Computed values

hexagonal BaTiO₃, titanium-site zirconium (Zr_Ti) (site 1 of 2), 1 in 6
functional: r²SCAN
substitution energy: -0.92 eV

SiSSe [P-1], O substituting for S, 1 in 12
functional: SevenNet-l3i5+D3(BJ) (machine-learned potential)
substitution energy: -2.26 eV

A15 Mo3Ge [Pm-3n], Sr substituting for Mo, 1 in 24
functional: GGA-PBEsol
substitution energy: 4.02 eV

ilmenite MgTiO₃, magnesium-site palladium (Pd_Mg), 1 in 8
functional: HSE
substitution energy: 5.85 eV

Ga₆AlP₂As₅ [Cm], gallium-site zinc (Zn_Ga) (site 6 of 6), 1 in 12
functional: DFT-LDA
remark: doubtful: it includes the strain energy of another functional's geometry
substitution energy: 0.83 eV

Ga₅AlSb₆ [Pmm2], gallium-site indium (In_Ga) (site 2 of 3), 1 in 10
functional: r²SCAN
substitution energy: 0.09 eV

CdIn₂O₄ [I4₁/amd], cadmium-site niobium (Nb_Cd), 1 in 4
functional: r²SCAN
substitution energy: -0.01 eV

CaAu10Ag2 [P-1], Li substituting for Ag, 1 in 4
functional: PET-MAD-S 1.6 (machine-learned potential)
substitution energy: -1.12 eV

MnGaGe [P4/nmm], germanium-site arsenic (As_Ge), 1 in 8
functional: HSE
substitution energy: -0.23 eV

CaCuSb [P63/mmc], Se substituting for Sb, 1 in 8
functional: PET-MAD-S 1.6 (machine-learned potential)
substitution energy: -0.74 eV

Ti₃Si₅C₈ [Cm], silicon-site germanium (Ge_Si) (site 5 of 5), 1 in 10
functional: GGA-PBEsol
substitution energy: 1.36 eV

TiMoSe₂Te₂ [P3m1], selenium-site arsenic (As_Se) (next to 3 Ti), 1 in 8
functional: r²SCAN+rVV10
substitution energy: 1.69 eV

ordered Sn₀.₀₆₂₅Ge₀.₇₅Si₀.₁₈₇₅ [Pm], germanium-site phosphorus (P_Ge) (site 9 of 12), 1 in 24
functional: DFT-LDA
remark: doubtful: it includes the strain energy of another functional's geometry
substitution energy: 0.33 eV

NiCu2Al [P4/mmm], Hg substituting for Al, 1 in 8
functional: GGA-PBEsol
substitution energy: 1.65 eV

černýite (Cu₂CdSnS₄), copper-site mercury (Hg_Cu), 1 in 8
functional: GGA-PBEsol
substitution energy: 1.08 eV

Ga₂Al₄AsSb₅ [C2], antimony-site germanium (Ge_Sb) (site 2 of 5), 1 in 15
functional: PET-MAD-S 1.6 (machine-learned potential)
substitution energy: 0.73 eV

TiMn₂Ge [Fm3̄m], titanium-site tantalum (Ta_Ti), 1 in 8
functional: GGA-PBEsol
substitution energy: 0.51 eV

Mo₂CrRuN₄ [P3̄m1], nitrogen-site oxygen (O_N) (next to 3 Mo and 3 Ru), 1 in 16
functional: r²SCAN
substitution energy: -2.91 eV

Cu₂CdSiSe₄ [Pmn2₁], cadmium-site ruthenium (Ru_Cd), 1 in 4
functional: HSE
substitution energy: 2.74 eV

Ta2Nb4As3P3 [C2], Si substituting for P (next to 3 Nb and 3 Ta), 1 in 9
functional: PET-OMAD-S+D3(BJ) (machine-learned potential)
substitution energy: 1.39 eV

YRuGa₅ [P4/mmm], ruthenium-site silver (Ag_Ru), 1 in 4
functional: HSE
substitution energy: 1.72 eV

AgAlO₂ [P6₃/mmc], aluminum-site thallium (Tl_Al), 1 in 8
functional: AM05
remark: doubtful: it includes the strain energy of another functional's geometry
substitution energy: 7.87 eV

MgZr₄Cu [P4/mmm], magnesium-site aluminum (Al_Mg), 1 in 4
functional: r²SCAN
substitution energy: -0.65 eV

In7N3P3As [Cm], Pb substituting for In (site 3 of 7), 1 in 14
functional: optB88-vdW
remark: doubtful: it includes the strain energy of another functional's geometry
substitution energy: 1.39 eV

MnCo₂Ge [Fm3̄m], manganese-site platinum (Pt_Mn), 1 in 8
functional: r²SCAN
substitution energy: 1.13 eV

CsKMgPb [Pm], Sb substituting for Pb, 1 in 12
functional: r²SCAN
substitution energy: -0.78 eV

TaS₂ [R3̄m], tantalum-site tin (Sn_Ta), 1 in 8
functional: rVV10
substitution energy: 2.90 eV

MoB [C2/c], molybdenum-site platinum (Pt_Mo), 1 in 14
functional: MACE-MPA-0 (machine-learned potential)
substitution energy: 1.89 eV

spinel Ge₃N₄, germanium-site tungsten (W_Ge) (6-fold site), 1 in 24
functional: DFT-LDA
remark: doubtful: it includes the strain energy of another functional's geometry
substitution energy: 1.54 eV

GeSi13 [Cm], As substituting for Si (site 7 of 7), 1 in 65
functional: OFR2
remark: doubtful: it includes the strain energy of another functional's geometry
substitution energy: 0.50 eV

Sb2Se2Te [R-3m], Lu substituting for Sb, 1 in 14
functional: optB86b-vdW
remark: doubtful: it includes the strain energy of another functional's geometry
substitution energy: -3.33 eV

Y₆P₃TeSe₂ [P1̄], phosphorus-site chlorine (Cl_P) (site 2 of 2), 1 in 9
functional: SevenNet-0 (machine-learned potential)
substitution energy: 0.51 eV